First-principles data

Within r2SCAN, monoclinic SrTi(PO4)2 [C2/m, #12] is found to have an averaged LO-phonon energy E_LO of 50 meV.
Within r2SCAN, tetragonal YBi(AsO4)2 [I-4m2, #119] is found to have an averaged LO-phonon energy E_LO of 54 meV.
Ba3Co(CN)3 [P63/m] was studied in r2SCAN, where its averaged LO-phonon energy E_LO equals 35 meV.
Within r²SCAN+rVV10 and r²SCAN, paraelectric SbSI [Pnma] is found to have an averaged LO-phonon energy E_LO of 16 meV.
Within r2SCAN, tetragonal Ti2NiRuSb2 [I-42d, #122] is found to have an averaged LO-phonon energy E_LO of 36 meV.
Within r2SCAN, orthorhombic CdSiN2 [Pna21, #33] is found to have an averaged LO-phonon energy E_LO of 77 meV.
Within r2SCAN, cubic Y3Sc2Al3O12 [Ia-3d, #230] is found to have an averaged LO-phonon energy E_LO of 73 meV.
orthorhombic LaHfO2N [I212121, #24] was studied in r2SCAN, where its averaged LO-phonon energy E_LO equals 68 meV.
Within r2SCAN, trigonal Ba3ZrSn2O9 [P-3m1, #164] is found to have an averaged LO-phonon energy E_LO of 62 meV.
BaSrZn2O2Se2 [P3m1] was studied in r2SCAN, where its averaged LO-phonon energy E_LO equals 36 meV.
Within r²SCAN+rVV10 and r²SCAN, orthorhombic CaGa2Te4 [Cccm, #66] is found to have an averaged LO-phonon energy E_LO of 22 meV.
tetragonal MgAl2Se4 [I-42m, #121] was studied in r²SCAN+rVV10 and r²SCAN, where its averaged LO-phonon energy E_LO equals 43 meV.